BiHfKO6Ti [F-43m]
functional: r2SCAN
ΔHf: -2.63 eV/atom

Nb2ScTa6 [P-3m1]
functional: PET-OMat-S (machine-learned potential)
ΔHf: 0.08 eV/atom

F6Mo [P-31m], on the lattice of ReF6
functional: r²SCAN+D3(BJ)
theoretical Eg^dir: 4.474 eV

Ca2F2Li2STe [P4mm]
functional: r²SCAN+rVV10
volume: 17.5 A^3/atom

InNi2Sn3 [Pn-3m]
functional: HSE06
D(E) averaged from about 0.4 eV below to about 0.4 eV above EF: 0.270 states/eV per atom

BaSrAgBi [F-43m], -2% biaxial strain in the (111) plane
functional: LDA
E_strain: 5.613 meV atom⁻¹
half-trace of the in-plane stress tensor (compression negative): -1.366 GPa

C4H20B4F2N2O6 [P-1], at 3 GPa
functional: rVV10
effective mass of electrons: 3.30 m_e

Ba2CuO3 [Immm], +1.2% biaxial strain in the (001) plane
functional: PBEsol+DMFT
max. long-lived d moment (PM state): 0.045 Bohr magnetons
maximum equal-time d-shell moment: 0.675 Bohr magnetons
quasiparticle mass enhancement 1/Z: 1.166

ClErO4Sb2 [P4/mmm]
functional: TASK
total magnetic moment per atom: 0.38 Bohr magnetons per atom

beta-As2Te3, +1.5% biaxial strain in the (0001) plane
functional: r²SCAN+D4
theoretical Eg^dir: 0.200 eV
expt.: unstrained As2Te3 (C2/m): band gap 1.0 eV (298 K)

BrCsO6Pd [P312], +2.25% biaxial strain in the (11-20) plane
functional: HSE06
a: 5.051 Å
c-axis lattice parameter: 6.991 Å
mass density: 4.542 g/cc
mean NN distance: 1.956 Å
smallest first-neighbour distance of palladium: 1.978 Å
maximum first-shell bond length around palladium: 1.996 Å

PbRhF6 [R-3]
functional: SevenNet-l3i5 (machine-learned potential)
ΔHf: -1.91 eV/atom

Mg7Pd2Y3 [R-3m]
functional: MACE-MPA-0 (machine-learned potential)
volume: 23.3 A^3/atom

CuAl2-type AgIn2
functional: PBEsol
D(E) averaged from about 0.2 eV below to about 0.2 eV above EF: 0.399 states/eV per atom

YInI [P-3m1]
functional: PET-OMat-S (machine-learned potential)
remark: doubtful: it includes the strain energy of another functional's geometry
ΔHf: -0.91 eV/atom

MnCo2Fe9 [P4/mmm]
functional: HSE06
remark: doubtful: the cell isn't fully relaxed
total magnetic moment per atom: 2.90 Bohr magnetons per atom